compound & space group & case & method & remark & result & measured \\
\hline
NbS$_{3}$-I & P-1 & - & HSE06+D3 & - & longest Nb–neighbour distance in the first coordination sphere 2.648 Å & - \\
Ga$_{4}$NP$_{2}$As & P3m1 & - & HSE06 & - & N(E) within ~0.2 eV of E$_{F}$ 0.028 states/eV per atom & - \\
B2 FeCo & Pm-3m & uniaxially strained by +1.6% along [001] & mTASK & - & magnetic moment per atom 2.5 μB per atom & unstrained FeCo (Pm-3m): saturation moment per atom 2.4 μB (nearly complete atomic order) \\
AlAgNiTi & F-43m & - & HSE12s & - & B$_{0}$ 134 GPa & - \\
CaFeC & P4/nmm & - & r2SCAN & - & computed energy gap 0.0 eV & - \\
W$_{2}$AlCuO$_{8}$ & P-3m1 & - & r2SCAN & - & enthalpy of formation -2.2 eV atom⁻¹ & - \\
AlGa$_{2}$N$_{2}$As & P6$_{3}$mc & - & HSE06 & - & computed energy gap 0.0 eV & - \\
Si2S3 & R-3 & - & HSE06 & - & computed energy gap 1.2 eV & - \\
AgZnNbO4 & I-4 & -1.5% biaxial strain in the (001) plane & HSE06 & - & lattice strain perpendicular to the (001) planes 2.030 % & - \\
AuRuMn$_{2}$Sb$_{2}$ & P-4m2 & uniaxially strained by +1% along [110] & rMS-RPBEl & - & magnetic moment per atom 1.3 μB per atom & - \\
Mo$_{2}$As$_{2}$P & Amm2 & - & HSE06 & - & N(E) within ~0.4 eV of E$_{F}$ 0.211 states/eV per atom & - \\
AgSbS$_{2}$ & Pnma & (010) in-plane biaxial strain of -0.5% & HSE06 & - & cell parameter a 6.262 Å; unit-cell parameter b 3.894 Å; c-axis lattice parameter 15.60 Å; mass per unit volume 5.129 g/cm3; average nearest-neighbor distance ⟨d$_{NN}$⟩ 2.484 Å; shortest Ag nearest-neighbour distance 2.545 Å & unstrained AgSbS2 (miargyrite, C2/c): density 5.19 g/cm³ \\
MgCa$_{2}$Si$_{2}$S$_{7}$ & P-42$_{1}$m & - & r2SCAN & - & enthalpy of formation -1.5 eV atom⁻¹ & - \\
Al$_{3}$NiCoRu & P-3m1 & P-3m1 ordering, 100% unlike pairs & PBEsol & - & N(E) within ~0.4 eV of E$_{F}$ 0.431 states/eV per atom; energy difference ΔE with respect to the P3m1 ordered configuration -1.367 meV atom⁻¹ & - \\
OsTa$_{3}$ & Pm-3n & - & PBEsol & - & volume 17 Å3/atom & - \\
In$_{2}$Cu$_{4}$Ni$_{5}$Sb & P3m1 & - & vdW-DF & doubtful: it includes the strain energy of another functional's geometry & enthalpy of formation 0.2 eV atom⁻¹ & - \\
In$_{3}$Ag$_{4}$ & I4/mmm & - & r2SCAN & - & volume 20 Å3/atom & - \\
U$_{3}$Si$_{2}$Ge$_{2}$ & I4/mmm & - & PBEsol & - & mass per unit volume 11.56 g/cm3; average nearest-neighbor distance ⟨d$_{NN}$⟩ 2.459 Å; cell parameter a 3.819 Å; c-axis lattice parameter 18.04 Å; mean first-shell distance ⟨R⟩ for the Ge site 2.430 Å & - \\
Sb4MnSe8 & R-3m & +2.4% biaxial strain in the (0001) plane & r2SCAN & - & magnetic moment per atom 0.3 μB per atom & - \\
Nb$_{2}$Ge & I4/mmm & - & MS0 & - & volume 17 Å3/atom & - \\
SrLa2Te2F4 & I4/mmm & -1% uniaxial strain along [001] & r2SCAN & - & computed energy gap 1.2 eV & - \\
C$_{5}$H$_{11}$NO$_{5}$ & Cc & pressure: 6 GPa & HSE06+D3 & - & computed lowest direct band-gap energy E$_{dir}$ 6.697 eV & - \\
Cu$_{4}$P$_{2}$O$_{9}$ & Pnma & - & PBEsol+U & - & largest on-site spin moment 0.752 Bohr magnetons & - \\
Ti$_{2}$Gd$_{2}$O$_{7}$ & C2/m & - & EV93 & - & largest on-site spin moment 6.749 Bohr magnetons & Ti2Gd2O7 (pyrochlore, Fd-3m): ordered moment 7 μB (polycrystal, for Gd, 0.8 K, on the ordered three quarters of Gd spins, intermediate phase, 160Gd-enriched, polarised neutron diffraction) \\
TiTaGaC & P-3m1 & on the lattice of HfTaGaC & PBEsol & - & reflectance (589 nm) 52.87 %; refractive index at 589 nm 3.727; imaginary refractive index (589 nm) 3.048; refractive index at 193 nm 1.596; imaginary refractive index (193 nm) 2.438 & - \\
TiAl$_{2}$O$_{5}$ & Pnnm & pressure: 10 GPa & HSE06 & - & computed energy gap 5.6 eV & - \\
Au$_{6}$TiY & P1 & P1 ordering, 50% unlike pairs & HSE06 & - & computed energy gap 0.0 eV & - \\
Sn$_{3}$Rh$_{7}$ & C2/m & - & MACE-MPA-0 (machine-learned potential) & - & volume 16 Å3/atom & - \\
VSiSe & P4/nmm & keeping the NbSiSe lattice & HSE06 & - & N(E) within ~0.2 eV of E$_{F}$ 0.304 states/eV per atom & - \\
hexagonal close-packed Ru & - & (0001) in-plane biaxial strain of +0.8% & CHGNet 0.3.0 (machine-learned potential) & - & lowest Γ-point phonon frequency excluding acoustic modes (imaginary reported as negative) 87.31 cm-1 & - \\
Sn$_{2}$RuNiLa & P4/nmm & - & r2SCAN & - & mass per unit volume 8.464 g/cm3; average nearest-neighbor distance ⟨d$_{NN}$⟩ 2.718 Å; cell parameter a 4.553 Å; c-axis lattice parameter 10.15 Å; mean Ru-site bond distance (CN = 4) 2.632 Å & - \\
GaReMoC & P-3m1 & - & HSE06 & - & volume 13 Å3/atom & - \\